DFT results

the reaction Ru(cyclo[CH2CHCHCHCHCH])(CO)3* → Ru(CO)3* + cyclo[CH2CHCHCHCHCH]* on Al/Ru-terminated RuAl(110); optB88-vdW//rev-vdW-DF2 (remark: the same calculation in rev-vdW-DF2 missed its lab check; a ligand is bound by another atom than usual; an earlier saddle may be higher); intrinsic activation energy of the surface step, from the adsorbed reactant: 0.13 eV
wurtzite ZnO with 4.17% Na and 4.17% In on the cation sublattice, stress-free, one quasi-random Zn44Na2In2O48 cell, uniform polarization reversal through the layered hexagonal structure; r2SCAN+rVV10 (remark: not checked against measurements); energy barrier to polarisation reversal, ΔEb: 84.4 meV per formula unit; end-point energy difference of the switching path (final minus initial) at fixed dopant arrangement: 3.3 meV per formula unit; half the switched polarization along c: 82.9 μC cm⁻²
the reaction CF2C(O)O* → CF2* + CO2* on Rh(100); r2SCAN+rVV10//rev-vdW-DF2 (remark: not checked against measurements); ΔEr (each adsorbed species calculated separately): -0.39 eV
one additional O atom incorporated in an amorphous Ti47N33O20 matrix, in one cell, at the highest saddle of the easiest endless path, with nearby atoms Ti 2.02, Ti 2.02, Ti 2.28 Å away, without zero-point energy; DFT-r2SCAN (remark: not checked against measurements; a cell of the glass isn't fully settled; the settled glass's own saddles weren't calculated, which makes the barrier unsure; one hop may have a higher saddle; exchange with the host's own atoms wasn't searched, and may be easier; for H in metallic glasses such barriers are mostly above the measured ones; a learned potential made the glass); per-atom permeation barrier with respect to gaseous triplet O2: -2.44 eV
ZrSiO4 in I41/amd, F on O's site next to P on Si's site, charge 0; DFT-r2SCAN; net atomic charge from Bader analysis for one O atom 1.5 Å from the center of the defect: -1.47 e; mean Bader charge on 2 O atoms at 1.8 Å from the defect centre: -1.46 e; net atomic charge from Bader analysis for one Zr atom 2.8 Å from the center of the defect: 2.78 e; mean Bader charge on 2 O atoms at 3.1 Å from the defect centre: -1.48 e; mean Bader charge on 2 O atoms at 3.5 Å from the defect centre: -1.48 e; net atomic charge from Bader analysis for one Zr atom 3.5 Å from the center of the defect: 2.76 e
C-type yttrium(III) oxide, Si_{Y}, on the Y site with 6 O neighbours at a mean 2.28 Å, net spin 0 μB at charge +1 and 1 μB at charge 0; HISS (remark: one charge is never the lowest (negative U); the carrier changes its orbital on the way; from an extrapolated curve; such barriers missed their lab check, and real ones can be far lower); Eb,n (classical, CC diagram, q = +1 before capture): 0.03 eV
the aqueous cleavage of the Si-H bond of SiH(GeH3)2-H (a cluster model of SiGe) by water (helped by NH3), 3 further explicit waters, etchant at 1 mol/L, associative path; r2SCAN-D4/SMD//B3LYP-D4 (remark: this method missed its lab check; in ωB97M-V/SMD it lies below a neighboring minimum, so is no barrier from that side); G(TS3, H transfer) − G(isolated reactants) at 25 °C: 76.7 kJ/mol
adsorbate-free Ta(110) surface, ordered monolayer of the alkyne C14H26 (R-C≡CH → RCC* + ½ H2, R = dodecyl), 4.35 molecules per nm², 1 per cell; optB88-vdW on rev-vdW-DF2 geometries (remark: this kind of calculation missed its lab check; such changes were mostly too negative; noisy by about 0.05 eV); work function change upon coating: -0.89 eV